r2SCAN meta-GGA run on Zr4Cu2C [No. 227] finished: 4d orbital population per Zr atom (occupied states) = 3.1, E_F-referenced center of mass of the occupied Zr 4d partial DOS = -1.88 eV, 3d orbital population per Cu atom (occupied states) = 9.6, E_F-referenced center of mass of the occupied Cu 3d partial DOS = -3.35 eV, 2p orbital population per C atom (occupied states) = 3.3, E_F-referenced center of mass of the occupied C 2p partial DOS = -2.91 eV
r2SCAN meta-GGA run on Sr2IrTaO6 [No. 12] finished: 5d orbital population per Ir atom (occupied states) = 7.0, occupied Ir 5d band center relative to the valence band maximum = -2.83 eV, 5d orbital population per Ta atom (occupied states) = 2.5, occupied Ta 5d band center relative to the valence band maximum = -5.76 eV, 2p orbital population per O atom (occupied states) = 5.1, occupied O 2p band center relative to the valence band maximum = -4.57 eV